compound, space group, system, theory, surface energy [J/m2]
alpha-Ga2O3, -, (01-15) surface plane, r2SCAN meta-GGA, 1.6
Rh2YLa2, "R-3, No. 148", (0001) surface plane, r2SCAN+rVV10, 1.1
OsY2Li, "Fm-3m, No. 225", (110) surface plane, r2SCAN+rVV10, 1.5
gamma-Ge3N4, -, "(100) surface plane, another cut", r2SCAN+rVV10, 2.5